{"compound": "Pt₅AlGe", "space_group": "P4/mmm, tetragonal", "method": "optB88-vdW", "density of states within about 0.2 eV of the Fermi energy [states/eV per atom]": 0.475}
{"compound": "Hf₂Co₃Al", "space_group": "R-3m, rhombohedral", "method": "TPSS", "density of states within about 0.2 eV of the Fermi energy [states/eV per atom]": 0.769}